At the r2SCAN+rVV10 level, the etch step (*N)SiF3 + HF(g) + NH3(g) → *NH + NH3(g) + SiF4(g) (HF breaking the last Si-N back bond, with NH3 as the proton's relay; once the site has reacted with 2 HF) on amorphous Si₃N₄ functionalized with NH₂ (4.3/nm²) and NH (4.3/nm²) (reaction site: Si, initial bonds to F: 1.58, 1.58 and 1.58 Å, to N: 1.67 Å, bond broken: 1.67 Å, cell area: 1.16 nm²) (remark: its edge-sharing tetrahedra may be unusually reactive; one patch of a glass that a learned potential made; one site of one small amorphous model; the surface is metastable, as it has a lower form) shows a change in zero-point energy from isolated reactants to isolated products of 0.08 eV.
According to r2SCAN+rVV10, the etch step F(g) → F (on its neighbour Si), with none of the surface's bonds parted (the first reaction of F• near the C-Si back bond of (*Si)2(*SiF)CF; C in place of the reacting Si atom) on silicon (100)-(2×1) with a single fluorine on each dimer atom (1.18 nm² supercell) (remark: a structure isn't fully relaxed; its electronic state is in doubt) has a ZPE correction to the reaction energy (separated reactants → product) of 0.05 eV.